formula & symmetry & case & functional & Voronoi spin population of the atom [electrons] \\
\hline
m-HfO$_{2}$ & - & copper–tin complex (Cu$_{i}$–Sn$_{Hf}$), charge +2, spin 1/2, about C1 symmetry, nucleus: Sn with 7 O at 2.03 to 2.37 Å and 1 Cu at 2.53 Å, part of the defect, 2.53 Å from the atom with the most spin & PBEsol on HSE06 geometries & -0.002 \\
4H-SiC & P6$_{3}$mc, #186 & chlorine–boron complex (Cl$_{C}$–B$_{C}$), 4H polytype, charge +1, spin 1/2, on the hexagonal site of C and the quasi-cubic site of C, about Cs symmetry, nucleus: Si with 4 C at 1.88 to 1.91 Å and 1 Si at 2.62 Å, 2.62 Å from the atom with the most spin, mean of 2 alike & DD-PBE0 on HSE06 geometries & 0.053 \\